| Crystal | Space group | Theory | Hole effective mass m_h* harmonically averaged over directions [m_e] |
|---|---|---|---|
| Ag4 Al1 Ga2 In1 S8 | C2/m | SG4 | 0.817 |
| Mg3BN3 (magnesium boron nitride) | P6_3/m | r2SCAN+D4 | 1.887 |